Simulation summary

| crystal | symmetry | method | density of states within about 0.2 eV of the Fermi energy [states/eV per atom] |
|---|---|---|---|
| Ti3Pt2Ga | P4/mmm, No. 123 | r²SCAN+SOC | 0.975 |